Simulation summary

PBEsol gives ScZrP2 (P4/mmm) a near-Fermi-level density of states (DOS, window half-width ≈ 0.4 eV) of 0.341 states/eV per atom and an energy per atom referenced to the R-3m atomic arrangement of 0.690 meV atom⁻¹.
Experimentally, NbCo2 (Fd-3m) has a band gap of 0 eV (MgCu2 type, a metal, no gap). PBEsol gives C15 NbCo2 (Fd-3m) a calculated band gap of 0.00 eV.